{"formula": "AlLi₅Mg₂P₄", "sg": "I4̄2m", "xc": "r2SCAN", "shear modulus [GPa]": 46, "modulus of elasticity in tension [GPa]": 109}